amorphous HfO2 with 6.7 OH groups/nm², surface Hf atom (bonded to 6 O, and to Cl of the adsorbate; 3.3 Å below the adsorbate-free surface's top heavy atom) beside intact adsorbed GaCl3, coverage 0.84 per nm² by r²SCAN ΔSCF on r²SCAN+rVV10 geometries (remark: its lab check passed, but had no case like this; one small patch, and a learned potential made the glass; its calibration, in a metal, may not carry over; a bond of the surface opens; less sure for a transition metal in a compound) => Hf 4f7/2 binding energy (referenced to the vacuum level of the adsorbate-free surface, calibrated to one measured line) 20.83 eV
bare GaAs(110), Hf atom (bonded to 3 N and 5 C) of intact adsorbed HfCp(NMe2)3, coverage 0.74 per nm² by r²SCAN ΔSCF on r²SCAN+rVV10 geometries (remark: its lab check passed, but had no case like this; its calibration, in a metal, may not carry over; less sure for a transition metal in a compound) => Hf 4f7/2 binding energy (referenced to the vacuum level of the adsorbate-free surface, calibrated to one measured line) 21.07 eV
β-Si3N4(0001) with 6.0 F and 6.0 NH per nm², Hf atom (bonded to 4 O, and to F of the surface) of intact adsorbed Hf(OMe)4, coverage 0.67 per nm² by HSE06 ΔSCF on r²SCAN+rVV10 geometries (remark: its lab check passed, but had no case like this; its calibration, in a metal, may not carry over; at best metastable, as a reacted form is lower; less sure for a transition metal in a compound) => Hf 4f7/2 binding energy (referenced to the vacuum level of the adsorbate-free surface, calibrated to one measured line) 21.41 eV
OCH3-terminated α-cristobalite SiO2(101) (4.9 OCH3/nm²), Hf atom (bonded to 4 Cl, and to 2 O of the surface) of intact adsorbed HfCl4, coverage 0.61 per nm² by HSE06 ΔSCF on r²SCAN+rVV10 geometries (remark: its lab check passed, but had no case like this; its calibration, in a metal, may not carry over; less sure for a transition metal in a compound) => Hf 4f7/2 binding energy (referenced to the vacuum level of the adsorbate-free surface, calibrated to one measured line) 22.03 eV
bixbyite In2O3 exposing an adsorbate-free (111) plane, Hf atom (in Cl3Hf; bonded to 3 Cl, and to 3 O of the surface) of reacted HfCl4 (split into Cl3Hf (on In and O) and Cl (on In)), coverage 0.56 per nm² by r²SCAN ΔSCF on r²SCAN+rVV10 geometries (remark: its lab check passed, but had no case like this; its calibration, in a metal, may not carry over; other products may be lower; less sure for a transition metal in a compound) => Hf 4f7/2 binding energy (referenced to the vacuum level of the adsorbate-free surface, calibrated to one measured line) 22.17 eV
pristine TiN(100), Hf atom (bonded to 10 C and 2 Cl) of intact adsorbed HfCp2Cl2, coverage 0.86 per nm² by PBEsol ΔSCF on r²SCAN+rVV10 geometries (remark: its lab check passed, but had no case like this; its calibration, in a metal, may not carry over; a charge-transfer final state, so the main line may lie higher; less sure for a transition metal in a compound) => Hf 4f7/2 BE (vs. EF, one-point calibration to experiment) 15.63 eV